Calculated properties

Q: What does DFT-r2SCAN give for the (110) surface of WAlO4 [C2/m] (9.7 Å film)?
A: The VBM depth below vacuum is 5.56 eV.

Task: estimate the DFT-PBEsol result for the (110) surface of KTaN2 [I-42d] (8.2 Å film).
Answer: VBM depth below vacuum 3.55 eV

Task: estimate the DFT-PBEsol result for a (111) thin film of PtFr2I6 (about 13 Å thick (on the ordered crystal's own axes), with Cs for the outermost Fr).
Answer: VBM depth below vacuum 5.42 eV

Q: What does HSE12 give for a (1 1 0)-oriented AlInSc2N4 surface [P4/mmm, #123] (4.4 Å film)?
A: The VBM depth below vacuum is 4.59 eV.

Task: estimate the optPBE-vdW result for a (1 0 0)-oriented GaInPAs surface [Pmm2, #25] (10.1 Å film).
Answer: VBM depth below vacuum 5.10 eV

Task: estimate the DFT (LDA) result for the (010) surface of Sr2N2Cl [C2/c] (8.1 Å film).
Answer: VBM depth below vacuum 1.59 eV

Task: estimate the DFT-r2SCAN result for a 2D sheet of MgCaSbI.
Answer: VBM depth below vacuum 5.43 eV

Q: What does rVV10 give for a 2D sheet of ErSeI [Pmmn, #59] (2 layers) (remark: not the ground state)?
A: The VBM depth below vacuum is 6.23 eV.

Task: estimate the DFT-HSE06 result for a (100) film of Sr2CoPtO6 (about 8 Å thick, with S for the outermost O).
Answer: VBM depth below vacuum 6.72 eV

Q: What does HLE16 give for a (11-20)-oriented KFrCl2 surface [R-3m, #166] (11.7 Å film)?
A: The VBM depth below vacuum is 6.71 eV.

Q: What does r2SCAN+D3(BJ)-ATM give for a (1 0 0)-oriented ZnO surface [Pnma, #62] (8.5 Å film)?
A: The VBM depth below vacuum is 6.09 eV.
Measurements on ZnO (P63mc) find an ionisation energy of 7.82 eV (photoemission threshold).

Task: estimate the DFT (LDA) result for a 2D sheet of Ga2SeS [R3m, #160] (3 layers) (remark: doubtful).
Answer: VBM depth below vacuum 5.29 eV